When tetragonal Rh5Zn2SiB2 (P4/mbm) is calculated with r²SCAN, the unscreened plasma energy of the conduction electrons is 2.98 eV, the minimum unscreened plasma energy over polarizations is 2.56 eV, the first (lowest) plasmon energy is 21.46 eV, the solar absorptivity of the opaque material is 47 %, the daylight transmittance of a 10 nm film is 27 % and the energy width ΔE of the hyperbolic window is 0.00 eV.